Computed values

Task: estimate the PBEsol + Landauer transport result for the asymmetric (1 0 1)/(1 -1 0) GB with 80° misorientation in MnP-type NiSi (remark: the same calculation in r2SCAN missed its lab check on pure metals' clean boundaries; may not be converged).
Answer: area-specific resistance 2.04 fΩ m², 1 − T̄ for electrons incident from the (1 0 1) grain (T̄ = mean transmission probability) 56.7 %, 1 − T̄ for electrons incident from the (1 -1 0) grain (T̄ = mean transmission probability) 55.0 % and Landauer conductance divided by cross-sectional area 0.2743 ×10¹⁵ S/m²

Q: What does LAK ΔSCF on r2SCAN geometries give for an O atom (neighbours Ga at 1.83 Å (which has 5 O), Ga at 1.86 Å (4 O), In at 2.37 Å (3 O); 3.74 Å from the defect) at an O vacancy holding one H (charge -1; as H on metal; the missing O was bonded to 1 In and 3 Ga; nearest metals In at 2.0 Å, Ga at 2.1 Å, Ga at 2.2 Å, Ga at 2.4 Å and Ga at 3.2 Å) in a-InGaO (In:Ga = 1:2) (remark: not checked against measurements; a learned potential made the glass; metals trap two of the electrons, and in HSE06 such forms are almost never as stable as charge +1; without the cell's charged background, about 0.2 eV higher per unit of positive charge)?
A: The oxygen 1s core-level binding energy minus its mean value in the film without defects is -0.33 eV.

Task: estimate the rev-vdW-DF2//r2SCAN+rVV10 result for the reaction N-H* + Mo(NtBu)2(NMe2)2 → N-Mo(NtBu)2(NMe2)* + HNMe2 (first ligand exchange) on β-Si3N4(0001) with mixed NH2 (6.0 per nm²) and NH (6.0 per nm²) termination (cell cross-section 1.50 nm² parallel to the surface) (remark: not checked against measurements; includes a rearrangement after desorption).
Answer: desorption energy of the volatile product -0.27 eV

Q: What does B3LYP-D4/C-PCM give for the second transition state in the aqueous cleavage of the Ge-H bond of Ge(SiH3)2F-H (a cluster model of SiGe) by F⁻ (3 further explicit waters, etchant at 1 mol/L, associative path; at this point: Ge-F forms, Ge-H breaks and 2 H transfers)?
A: The Ge–H distance to the leaving group is 1.991 Å and the abs(ν_imag) is 959 cm⁻¹.

Task: estimate the rev-vdW-DF2 on r2SCAN+rVV10 geometries result for Pb (single atom) / free-standing pristine 1L 1H-MoS2 (remark: the same calculation in r2SCAN+rVV10 missed its lab check).
Answer: adsorption energy at the most stable site, relative to the isolated atom (positive = bound) 1.16 eV and transition-state energy for penetration relative to the free atom 5.76 eV

Q: What does DFT (r2SCAN) give for an O atom (bonded to 2 In and 2 Zn; 2.71 Å from the defect) at interstitial H (charge -1; as H on metal; nearest metals In at 2.0 Å, In at 2.1 Å, Zn at 2.4 Å, Zn at 2.6 Å and Zn at 2.7 Å) in amorphous In-Zn oxide (In:Zn = 1:3) (remark: not checked against measurements; a learned potential made the glass; usually not the lowest form at this charge; without the cell's charged background, about 0.2 eV higher per unit of positive charge; with the core hole its sign may differ)?
A: The initial-state O 1s binding energy relative to the average for oxygen in the defect-free film is 0.19 eV and the initial-state contribution to the O 1s binding energy shift, referenced to the same atom with no defect present is -0.14 eV.

Task: estimate the DFT (PBEsol) result for HfO2:Sc (Pca2₁, 6.25% cation-site substitution, 1.56% of O sites vacant for charge balance) ((001) film, ε_xx = ε_yy = -1%, single SQS cell (Hf30Sc2O63)) (remark: not checked against measurements).
Answer: cell parameter a 5.169 Å, b-axis lattice constant 4.967 Å and lattice parameter c 5.087 Å

Q: What does hybrid DFT (HSE06) give for interstitial hydrogen in amorphous indium gallium oxide (In:Ga = 2:1) (180-atom model no. 4) (remark: a learned potential made the glass; not checked against measurements; the RPA puts such levels lower in energy)?
A: The E_c − E(+1/-1) between the ground-state sites of the two charge states (q = -1: hydride only) is -0.88 eV and the (+1/-1) charge transition level below the conduction band minimum, between the most stable site of each charge state is -0.70 eV.

Task: estimate the DFT (r2SCAN) result for an In atom (bonded to 6 O; 3.21 Å from the defect) at interstitial H (charge +1; as a hydroxyl; nearest metals In at 2.7 Å, In at 2.8 Å, In at 2.8 Å, In at 3.0 Å and In at 3.0 Å) in a-InGaO (In:Ga = 3:1) (remark: such values missed their lab check, which had only other elements; a learned potential made the glass; includes a lasting rearrangement of the glass).
Answer: indium-115 quadrupolar coupling C_Q 234 MHz and quadrupolar asymmetry 0.86

Q: What does optB88-vdW//rev-vdW-DF2 give for the formation of O2* and O* from O3* on the Ru(0001) slab with Cp preadsorbed at a surface density of 1.9 nm⁻² (1.59 nm² of surface per periodic cell) (remark: the same calculation in rev-vdW-DF2 missed its lab check on clean surfaces' barriers; an adsorbed state may be short-lived; no saddle, as the path falls straight to the products; a reactant or product has no intact minimum)?
A: The ΔE from the separately adsorbed products to the top of the proposed path is 2.94 eV.

Q: What does DD-PBE0 on HSE06 geometries give for a complex of an oxygen vacancy and a zirconium vacancy in ordered Hf0.5Zr0.5O2 [Pc, no. 7] (polar orthorhombic phase, Hf and Zr in alternate (001) planes, charge -1, spin 1/2, on the O site with 1 Hf and 2 Zr at a mean 2.11 Å, about C1 symmetry, nucleus: O with 2 Hf at 2.10 to 2.11 Å and 1 Zr at 2.11 Å, 2.7 Å from the atom with the most spin) (remark: this charge is never the stable one)?
A: The ¹⁷O isotropic hyperfine coupling constant is -5.69 MHz, the ¹⁷O anisotropic hfi parameter (A∥ − a)/2 is -4.00 MHz, the nuclear quadrupole coupling constant of ¹⁷O is 1.26 MHz and the integrated spin magnetization in the atom's Voronoi volume is 0.021 electrons.

Q: What does a collision-limit estimate on ωB97M(2)//PBE0-D3(BJ) with Lindemann falloff give for the gas-phase reaction AlH2(CH3CH(CH3)O) → AlH(CH3CH(CH3)O) + H (remark: not checked against measurements)?
A: The log10 of the upper-bound rate coefficient in s⁻¹ (300 °C, 100 Pa N2 buffer gas) is -15.7.

Task: estimate the transition-state theory on HSE06-D3(BJ)//r2SCAN+rVV10 result for the reaction CH3(g) + H* → CH4(g) (abstraction by a radical) at a surface Si atom on H-saturated 4H-SiC(0001) (cell cross-section 0.98 nm² parallel to the surface) (remark: r2SCAN+rVV10 missed its lab check on barriers).
Answer: common logarithm of the barrier-crossing frequency per free site, in s⁻¹, from the gas at 1 Torr and 1100 °C 4.3, common logarithm of the barrier-crossing frequency per free site, in s⁻¹, from the gas at 1 Torr and 1350 °C 4.4 and common logarithm of the barrier-crossing frequency per free site, in s⁻¹, from the gas at 1 Torr and 1600 °C 4.5

Q: What does DFT (r2SCAN) give for the 12 non-hydroxyl O atoms (those within 4 Å of the defect) at interstitial H (charge +1; as a hydroxyl; nearest metals Ga at 2.4 Å, Zn at 2.5 Å, In at 2.9 Å, Zn at 2.9 Å and Zn at 3.0 Å) in amorphous InGaZnO4 with a low mass density of 5.24 g cm⁻³ (remark: not checked against measurements; a learned potential made the glass; includes a lasting rearrangement of the glass; without the cell's charged background, about 0.2 eV higher per unit of positive charge)?
A: The average defect-induced change in the initial-state O 1s binding energy of the same atoms is 0.10 eV.

Q: What does transition-state theory on rev-vdW-DF2//r2SCAN+rVV10 give for bis(cyclopentadienyl)cobalt adsorbed on pristine Co(0001) (cell footprint 0.84 nm²) (remark: this method missed its lab check on desorption; crowded by its periodic images; the adsorbed molecule has a nearly broken bond)?
A: The Arrhenius desorption activation energy of the intact molecule at 250 °C is 1.45 eV, the log10(k_des/s⁻¹) for molecular desorption at 150 °C is 0.9, the log10(k_des/s⁻¹) for molecular desorption at 250 °C is 4.2, the log10(k_des/s⁻¹) for molecular desorption at 350 °C is 6.4 and the log10(k_des/s⁻¹) for molecular desorption at 450 °C is 8.0.

Task: estimate the DD-RSH-CAM result for interstitial boron in ferroelectric orthorhombic HfO2 (remark: a lower state may be missing; this method missed its lab check).
Answer: (+/3+) defect level above the top of the valence band 4.98 eV, (+/3+) defect level below the bottom of the conduction band 2.12 eV, (-/+) defect level above the top of the valence band 5.05 eV and (-/+) defect level below the bottom of the conduction band 2.06 eV

Task: estimate the DFT (r2SCAN) result for Ca on Al's site in wurtzite AlN [P63mc] (charge -1).
Answer: average Bader charge of 4 N atoms 2.2 Å from the defect center -2.31 e, Bader charge of one N atom 3.0 Å from the defect center -2.40 e, average Bader charge of 3 Al atoms 3.1 Å from the defect center 2.40 e and average Bader charge of 9 Al atoms 3.2 Å from the defect center 2.40 e

Q: What does ωB97X-D3(BJ) give for the gas-phase ligand exchange NbCl5 + Al(N(CH3)2)3 → Nb(N(CH3)2)Cl4 + Al(N(CH3)2)2Cl?
A: The ΔS_r(T = 298 K, P = 1 bar) is 32.5 J/(mol K) and the reaction zero-point energy change ΔE_ZPE is 1.0 kJ/mol.

Task: estimate the DFT (r2SCAN) result for diffusion of the Ge interstitial or interstitialcy along the Σ7 (321)[-111] symmetric tilt grain boundary in diamond-cubic Si (charge state 0) (remark: not checked against measurements).
Answer: defect segregation energy E_seg, referenced to the same defect in bulk silicon (negative if bound) -2.71 eV

Q: What does binary-encounter-Bethe (BEB) theory on Hartree-Fock orbitals with an ωB97M-V threshold give for gaseous CF3CH=CHCF3 (name: (E)-1,1,1,4,4,4-hexafluoro-2-butene) (remark: not checked against measurements)?
A: The Maxwellian electron-impact ionization rate coefficient at T_e = 2 eV is 4e-17 m³/s, the Maxwellian electron-impact ionization rate coefficient at T_e = 3 eV is 5e-16 m³/s, the Maxwellian electron-impact ionization rate coefficient at T_e = 5 eV is 5.2e-15 m³/s and the Maxwellian electron-impact ionization rate coefficient at T_e = 10 eV is 4.3e-14 m³/s.

Q: What does a collision-limit estimate on r2SCAN-D4//PBE0-D3(BJ) give for the gas-phase reaction Rh(EtCp)(chd) → Rh(chd) + EtCp (chd: 1,3-cyclohexadiene) (remark: not checked against measurements; a structure keeps a stray imaginary mode)?
A: The upper-limit estimate of log10(k_∞ / s⁻¹) at T = 200 °C is -26.9, the upper-limit estimate of log10(k_∞ / s⁻¹) at T = 300 °C is -18.4 and the upper-limit estimate of log10(k_∞ / s⁻¹) at T = 400 °C is -12.5.

Task: estimate the r2SCAN+rVV10 on rev-vdW-DF2 geometries result for an ordered monolayer of the thiol C12H26S (R-SH → RS* + H*, R = dodecyl, H* on a surface anion) on bare m-WO3(001) surface (3.69 × 10¹⁴ molecules/cm², 2 per cell) (remark: not checked against measurements; protons moved, so the layer isn't quite the equation's product).
Answer: per-molecule reaction energy ΔE_r (from the uncoated surface and gaseous reactant, ΔE_r < 0 favorable) -1.90 eV

Task: estimate the dielectric-dependent range-separated hybrid r2SCAN result for substitutional Fe on the Mo site in freestanding 2H-MoS2 monolayer (remark: a charge is only barely stable).
Answer: favored charge state with the Fermi energy at the gap centre 0.00 e, most positive thermodynamically stable charge 1 e and lower end of the range of stable charges -2 e

Q: What does DFT (PBEsol) give for Ru on Sc's site in Al3Sc [Pm-3m] (remark: not checked against measurements)?
A: The E_f − E_f,min for Ru sites, Al-rich limit bounded by zero native defect formation energy is 0.00 eV, the E_f − E_f,min for Ru sites, Sc-rich limit bounded by zero native defect formation energy is 2.82 eV and the defect formation energy relative to the lowest-energy Ru site, with chemical potentials halfway between their extremes is 1.13 eV.